crystal & space group & method & result \\
\hline
Li3Ta12O31 & Pm & DFT-r2SCAN & D(E$_{F}$) with spin-orbit interaction 0.009 per eV per atom; spin-orbit-corrected cohesive energy E$_{coh}$ 6.95 eV/atom \\
Sb8Te3 & R-3m & r2SCAN+rVV10 & D(E$_{F}$) with spin-orbit interaction 0.03 per eV per atom \\
AuTe2F & Cm & r2SCAN+rVV10 & D(E$_{F}$) with spin-orbit interaction 0.04 per eV per atom \\
HfBi$_{2}$ & Fmmm & r2SCAN+rVV10 & D(E$_{F}$) with spin-orbit interaction 0.46 per eV per atom \\